DFT results

formula & case & functional & result \\
\hline
an isolated pair of neutral Li and Ni atoms & lowest electronic state found, spin-unrestricted & scalar-relativistic r²SCAN & ⟨S^2⟩ at 0.3 Å separation 0.75; ⟨S^2⟩ at 0.35 Å separation 0.75; ⟨S^2⟩ at 0.4 Å separation 0.75; ⟨S^2⟩ at 0.45 Å separation 0.75; ⟨S^2⟩ at 0.5 Å separation 0.75; ⟨S^2⟩ at 0.6 Å separation 0.75 \\
SiH3(NMe2) adsorbed on hydroxylated rutile SnO2(110), with 4.7 terminal OH and 4.7 bridging OH per nm² & molecularly adsorbed at 0.78 per nm² & r²SCAN+rVV10 & deformation energy of the surface 0.68 eV; energy cost of distorting the adsorbate from its free geometry to its adsorbed geometry 0.10 eV; interaction energy (E$_{int}$) of the distorted fragments, adsorbate and surface -1.44 eV; non-local van der Waals contribution to the adsorption energy -0.33 eV \\